AlIrMgLi in F4̄3m was studied in r2SCAN, where its electrical resistivity due to phonon scattering at 300 K in the direction of highest conductivity, calculated with r²SCAN equals 9.34 uOhm cm, its r2SCAN electrical resistivity anisotropy ratio (max/min) equals 1, its phonon-limited resistivity at 77 K from the Ziman formula (r2SCAN) equals 1.59 uOhm cm, its phonon-limited (1/ρ)(dρ/dT) at T = 300 K from r2SCAN equals 0.37 % per K, its τ_Drude (300 K, r2SCAN) equals 11.5 fs and its plasma energy ħω_p (r2SCAN) equals 6.76 eV.

Within r2SCAN, ScLu₃Sb₂ in P4̄m2 is found to have an electrical resistivity due to phonon scattering at 300 K in the direction of highest conductivity, calculated with r²SCAN of 31.74 uOhm cm, a r2SCAN electrical resistivity anisotropy ratio (max/min) of 4.61, a phonon-limited resistivity at 77 K from the Ziman formula (r2SCAN) of 7.96 uOhm cm, a phonon-limited (1/ρ)(dρ/dT) at T = 300 K from r2SCAN of 0.352 % per K, a τ_Drude (300 K, r2SCAN) of 11.4 fs and a plasma energy ħω_p (r2SCAN) of 3.17 eV.